Simulation summary

We ran PET-OMAD-S (machine-learned potential) on HfTi2AlC4 (space group Pmmm) and found that its bulk modulus is 217 GPa. We ran DFT-PBEsol on ordered Mg0.5Cd0.5Se0.25S0.75 (space group P1) and found that its bulk modulus is 55 GPa. We ran DFT-PBEsol on CaHgI2 (space group R-3m) and found that its bulk modulus is 8 GPa. We ran SevenNet-l3i5 (machine-learned potential) on TiMoN (space group Imma) (remark: doubtful: it relaxed to a cell whose proportions differ from the given one's by over 8%) and found that its bulk modulus is 228 GPa. When GaAlSe3 (space group R3c) is calculated with PET-OMAD-S (machine-learned potential), the bulk modulus is 76 GPa. When Zr2TiNb6 (space group Fmmm) is calculated with PET-OMat-S (machine-learned potential), the bulk modulus is 122 GPa. When BaPdAlIn (space group R3m) is calculated with PET-MAD-S 1.6 (machine-learned potential), the bulk modulus is 52 GPa. When ScRhCu2 (space group P4/mmm) is calculated with PET-MAD-S 1.6 (machine-learned potential), the bulk modulus is 143 GPa.